rev-vdW-DF2 gives Sn2S3Te (#6) a density of states within about 0.4 eV of the Fermi level of 0.186 states/eV per atom.
N12 gives a F-on-O substitution (F_O) (2-fold site) in BiO2 (#52) (site fraction 1/32) a theoretical widest gap near the Fermi level of 1.042 eV and a theoretical gap between filled and empty levels of 0.000 eV. As measured, undoped BiO2 (monoclinic, C2/c) has an optical gap of 2.0 eV (powder, UV-Vis diffuse reflectance).
PBEsol predicts that a neutral Cs vacancy in Cs2NaWF6 (Fm-3m) (30-atom cell, from the pure elements) has a formation energy of 0.88 eV.
HSE06 gives the (11-20) surface plane of Hf4C2SiGe (#187) (8.1-Å-thick slab) a theoretical band gap of 0.00 eV.
r2SCAN predicts that the (110) surface plane of ZnBa (#221) (22.6-Å-thick slab) has a density of states within about 0.2 eV of the Fermi level of 0.864 states/eV per atom.
vdW-DF3-opt2 gives the (311) surface plane of auricupride (Cu3Au) (4.5-Å-thick slab) a work function of 5.01 eV.
r2SCAN+rVV10 predicts that a sheet of SnB2O3F2 (P31m) (5 layers) has a cleavage energy of 2.82 J/m2.
r2SCAN gives Sn substituting for Al in AgAlS2 (P3m1) (1 in 9) a lattice constant a of 3.562 Å, a lattice constant c of 6.842 Å, a mean distance from the doped site to its 6 nearest neighbours of 2.630 Å and a change in volume per atom of 2.449 %.
PBEsol predicts that Al2GaInB2P6 (#1) has a hole mass (harmonic mean over directions) of 0.284 m_e, a shear modulus (Hill average) of 59.38 GPa, a Young's modulus (Hill average) of 148.3 GPa, a highest zone-centre vibration of the computed cell of 703.5 cm⁻¹, an energy of mixing from InAlBP3 and GaAlBP3 in the Cm structure of 7.147 meV/atom and a Poisson's ratio (Hill average) of 0.248.
PBEsol predicts that the (101) surface plane of Ni3Pt2 (#139) (7.9-Å-thick slab) has a magnetic moment of 0.54 μB/atom.
HSE06 gives the (10-10) surface plane of CrLiRb2Br6 (#164) (12.6-Å-thick slab) a theoretical band gap of 3.13 eV.
r2SCAN predicts that Bi substituting for Te (site 2 of 3) in Mg2Cd3Se2Te3 (Cm) (1 in 9) (remark: doubtful) has a substitution energy of 2.25 eV.